Computed values

YZn2Al in Fm-3m was studied in r2SCAN, where its calculated density equals 5.65 g cm⁻³, its E_compound − E_competing phases equals 144 meV atom⁻¹, its cohesive energy Ec equals 2.98 eV per atom and its density of states at the Fermi energy equals 0.22 per eV per atom. CaAu5 in P6/mmm was studied in PBEsol, where its cell volume per atom equals 20.1 A^3/atom.